{"compound": "ZrSeN₂S", "space_group": "I-4m2", "method": "DFT (PBE)", "density of states N(E) averaged over approximately EF ± 0.2 eV [states/eV per atom]": 0.634}
{"compound": "In₂NP", "space_group": "P3m1", "system": "-0.8% biaxial strain in the (10-10) plane", "method": "DFT (PBEsol)", "volume [Å^3/atom]": 20.0}
{"compound": "W₄S₇Se", "space_group": "P3m1", "system": "+2.4% biaxial strain in the (0001) plane", "method": "PBE+D3(BJ)", "remark": "doubtful", "relative permittivity εr (electronic contribution, averaged over directions)": 12.18}
{"compound": "LaFeAl2O6", "space_group": "R32", "method": "MACE-MPA-0 (machine-learned potential)", "remark": "not the ground state", "volume [Å^3/atom]": 10.5}
{"compound": "Ta₂Mo₂SSe₇", "space_group": "P3m1", "method": "r2SCAN+rVV10", "density of states N(E) averaged over approximately EF ± 0.4 eV [states/eV per atom]": 0.333}
{"compound": "WC-type NbN", "space_group": "P-6m2", "method": "DFT (PBE)", "remark": "without LO-TO splitting", "ω_max(Γ) [cm^-1]": 521}
{"compound": "MgZn₂S₃", "space_group": "P3m1", "method": "DFT (PBE)", "volume [Å^3/atom]": 21.1}
{"compound": "KTbCo₂F₈", "space_group": "I422", "method": "PBE+U", "volume [Å^3/atom]": 14.7}
{"compound": "Mn₆IrFeN₂", "space_group": "Fm-3m", "system": "-2.4% biaxial strain in the (001) plane", "method": "PET-OMat-S (machine-learned potential)", "strain-induced change in total energy [meV per atom]": 13.78, "mean in-plane stress σ∥ (positive = tensile) [GPa]": -9.539}
{"compound": "AsSbSe₃", "system": "atomically thin sheet", "method": "SevenNet-l3i5 (machine-learned potential)", "minimum optical phonon frequency ω_min at the Γ point (imaginary modes negative) [cm^-1]": 38.02}
{"compound": "Sc₃RuC₄", "space_group": "Immm", "method": "r2SCAN meta-GGA", "density of states N(E) averaged over approximately EF ± 0.2 eV [states/eV per atom]": 0.329}
{"compound": "CdHg₃SeTe₃", "space_group": "Pmm2", "method": "RPBE", "minimum optical phonon frequency ω_min at the Γ point (imaginary modes negative) [cm^-1]": 17.76}
{"compound": "TiSi₅N₈", "space_group": "I-4", "method": "DFT (PBE)", "remark": "doubtful", "conduction-band effective mass [m0]": 3.68}
{"compound": "B1 titanium(IV) carbide", "system": "-0.75% biaxial strain in the (001) plane", "method": "PET-OMat-S (machine-learned potential)", "strain-induced change in total energy [meV per atom]": 2.047, "mean in-plane stress σ∥ (positive = tensile) [GPa]": -4.304}
{"compound": "La₃AgGeS₇", "space_group": "P6₃", "system": "+2% biaxial strain in the (0001) plane", "method": "HSE06@PBE", "calculated minimum direct energy gap [eV]": 3.540, "observed": "unstrained La3AgGeS7 (hexagonal, P63): band gap = 2.5 eV"}
{"compound": "Pb₂TeS", "space_group": "R-3m", "system": "+1% uniaxial strain along [11-20]", "method": "DFT (PBEsol)", "a-axis lattice constant [angstrom]": 4.358, "c lattice constant [angstrom]": 21.21, "volumetric mass density [g/cc]": 8.146, "mean distance to the closest neighbouring atom [angstrom]": 3.025, "shortest Pb–X distance (X in the first shell) [angstrom]": 2.969, "longest Pb–X distance (X = first-shell neighbor) [angstrom]": 3.193}